Within r2SCAN meta-GGA, a Zn atom (bonded to 5 O; 2.93 Å from the defect) at interstitial H (charge -1; as H on metal; nearest metals Ga at 1.6 Å, In at 2.9 Å, Zn at 2.9 Å, In at 3.1 Å and Zn at 3.1 Å) in amorphous InGaZnO₄ with a low mass density of 4.75 g cm⁻³ (remark: not checked against measurements; a learned potential made the glass; the structure isn't a minimum in HSE06; usually not the lowest form at this charge; includes a lasting rearrangement of the glass; without the cell's charged background, about 0.2 eV higher per unit of positive charge; with the core hole its sign may differ) is found to have an initial-state Zn 1s core-level binding energy shift relative to the Zn average in the defect-free film of -0.34 eV and a Zn 1s binding energy shift without final-state effects, relative to the same atom in the absence of the defect of -0.06 eV.